First-principles data

## Pd4SeS7 (No. 146)
DFT (PBE) results
density: 5.589 g/cm³
mean distance to the nearest neighbour: 2.233 Å
lattice constant a: 8.483 Å
lattice constant c: 10.43 Å
mean distance from Se to its 4 nearest neighbours: 2.486 Å
mean distance from S to its 4 nearest neighbours: 2.427 Å

## Mo2HfWSe8 (No. 25)
PBE+D3(BJ) results
density: 7.968 g/cm³
mean distance to the nearest neighbour: 2.552 Å
lattice constant a: 3.349 Å
lattice constant b: 12.66 Å
lattice constant c: 5.830 Å
mean distance from Mo to its 6 nearest neighbours: 2.547 Å

## Zn4CdMg3O8 (No. 156)
DFT (PBEsol) results
density: 4.833 g/cm³
mean distance to the nearest neighbour: 1.981 Å
lattice constant a: 6.610 Å
lattice constant c: 5.220 Å
mean distance from Cd to its 4 nearest neighbours: 2.169 Å
mean distance from Mg to its 4 nearest neighbours: 1.967 Å

## SnHfGe2O8 (No. 119)
DFT (PBEsol) results
density: 6.848 g/cm³
mean distance to the nearest neighbour: 1.811 Å
lattice constant a: 6.627 Å
lattice constant c: 6.300 Å
mean distance from Ge to its 4 nearest neighbours: 1.754 Å

## Ag3In2BiO6 (C2/m)
DFT (PBE) results
density: 7.223 g/cm³
mean distance to the nearest neighbour: 2.140 Å
lattice constant a: 5.974 Å
lattice constant b: 10.35 Å
lattice constant c: 6.687 Å
β of the conventional cell: 107.4 °

## L12 Pt3Pd
DFT (PBEsol) results
density: 19.32 g/cm³
mean distance to the nearest neighbour: 2.760 Å
lattice constant a: 3.903 Å
mean distance from Pd to its 12 nearest neighbours: 2.760 Å
mean distance from Pt to its 12 nearest neighbours: 2.760 Å

## Mn2VPO7 (Cm)
DFT (PBEsol) results
density: 3.966 g/cm³
mean distance to the nearest neighbour: 1.694 Å
lattice constant a: 6.358 Å
lattice constant b: 8.511 Å
lattice constant c: 4.818 Å
β of the conventional cell: 102.7 °

## LaSiGeTaO8 (No. 119)
DFT (PBEsol) results
density: 6.255 g/cm³
mean distance to the nearest neighbour: 1.788 Å
lattice constant a: 6.914 Å
lattice constant c: 6.092 Å
mean distance from Si to its 4 nearest neighbours: 1.636 Å
mean distance from Ge to its 4 nearest neighbours: 1.773 Å

## Ga2InY3N6 (No. 8)
DFT (r2SCAN) results
density: 6.575 g/cm³
mean distance to the nearest neighbour: 2.198 Å
lattice constant a: 16.79 Å
lattice constant b: 3.279 Å
lattice constant c: 5.835 Å
β of the conventional cell: 107.9 °

## Si3Ge (No. 115)
DFT (PBEsol) results
density: 3.156 g/cm³
mean distance to the nearest neighbour: 2.368 Å
mean distance from Ge to its 4 nearest neighbours: 2.392 Å
mean distance from Si to its 4 nearest neighbours: 2.370 Å

## SnHf2GeO8 (No. 71)
DFT (PBE) results
density: 7.825 g/cm³
mean distance to the nearest neighbour: 1.995 Å
lattice constant a: 6.298 Å
lattice constant b: 6.728 Å
lattice constant c: 6.774 Å
mean distance from Sn to its 6 nearest neighbours: 2.094 Å

## YAl4 (Imma)
DFT (PBEsol) results
density: 3.510 g/cm³
mean distance to the nearest neighbour: 2.768 Å
lattice constant a: 4.426 Å
lattice constant b: 6.186 Å
lattice constant c: 13.60 Å
mean distance from Y to its 13 nearest neighbours: 3.086 Å

## W6NbTa5 (No. 8)
DFT (PBE) results
density: 17.09 g/cm³
mean distance to the nearest neighbour: 2.756 Å
lattice constant a: 6.455 Å
lattice constant b: 9.226 Å
lattice constant c: 7.042 Å
β of the conventional cell: 103.1 °

## AlGa5Sb5P (No. 8)
DFT (PBE) results
density: 4.951 g/cm³
mean distance to the nearest neighbour: 2.588 Å
lattice constant a: 22.39 Å
lattice constant b: 4.323 Å
lattice constant c: 7.462 Å
β of the conventional cell: 109.4 °

## hafnium germanate (No. 69)
DFT (PBEsol) results
density: 3.377 g/cm³
mean distance to the nearest neighbour: 1.797 Å
lattice constant a: 5.863 Å
lattice constant b: 14.07 Å
lattice constant c: 15.03 Å
mean distance from Ge to its 4 nearest neighbours: 1.738 Å

## InCdS2Br (No. 12)
DFT (PBE) results
density: 4.880 g/cm³
mean distance to the nearest neighbour: 2.652 Å
lattice constant a: 13.26 Å
lattice constant b: 3.875 Å
lattice constant c: 10.62 Å
β of the conventional cell: 112.3 °

## CaSrBrCl3 (No. 160)
DFT (PBE) results
density: 3.018 g/cm³
mean distance to the nearest neighbour: 2.985 Å
lattice constant a: 4.864 Å
lattice constant c: 25.29 Å
mean distance from Cl to its 4 nearest neighbours: 3.007 Å
mean distance from Br to its 4 nearest neighbours: 3.113 Å

## Si2Ge5C (P-42m)
DFT (PBE) results
density: 4.525 g/cm³
mean distance to the nearest neighbour: 2.238 Å
lattice constant a: 5.417 Å
lattice constant c: 5.394 Å
mean distance from Si to its 4 nearest neighbours: 2.411 Å
mean distance from C to its 4 nearest neighbours: 2.128 Å

## Al2SnO4 (No. 40)
DFT (PBEsol) results
density: 4.020 g/cm³
mean distance to the nearest neighbour: 1.812 Å
lattice constant a: 8.324 Å
lattice constant b: 9.338 Å
lattice constant c: 5.031 Å
mean distance from Sn to its 3 nearest neighbours: 2.215 Å

## AgCd (No. 123)
DFT (r2SCAN) results
density: 9.752 g/cm³
mean distance to the nearest neighbour: 2.918 Å
mean distance from Cd to its 12 nearest neighbours: 3.001 Å
mean distance from Ag to its 12 nearest neighbours: 3.001 Å

## Cr2Te3 (R-3)
DFT (PBE) results
density: 6.387 g/cm³
mean distance to the nearest neighbour: 2.730 Å
lattice constant a: 6.888 Å
lattice constant c: 18.48 Å
mean distance from Cr to its 6 nearest neighbours: 2.750 Å
experiment: Cr2Te3 (P-31c): density = 7 g/cm³

## Fe7Co5NiPt (Amm2)
DFT (PBE) results
density: 9.299 g/cm³
mean distance to the nearest neighbour: 2.456 Å
lattice constant a: 2.815 Å
lattice constant b: 4.097 Å
lattice constant c: 29.08 Å
mean distance from Ni to its 14 nearest neighbours: 2.683 Å

## Ga4Al2SbAs5 (Cm)
DFT (PBEsol) results
density: 4.836 g/cm³
mean distance to the nearest neighbour: 2.467 Å
lattice constant a: 17.66 Å
lattice constant b: 4.070 Å
lattice constant c: 8.142 Å
β of the conventional cell: 103.3 °

## BaCaGa8 (Cmmm)
DFT (PBE) results
density: 5.497 g/cm³
mean distance to the nearest neighbour: 2.780 Å
lattice constant a: 6.377 Å
lattice constant b: 10.88 Å
lattice constant c: 6.403 Å
mean distance from Ga to its 4 nearest neighbours: 2.663 Å